{"formula": "lanthanum zirconium oxide", "sg": "Fd3̄m", "case": "face: (1 1 1)", "xc": "r2SCAN", "remark": "with most of the surface rearranged", "proportion of the equilibrium crystal habit covered by {111} faces [%]": 0.0}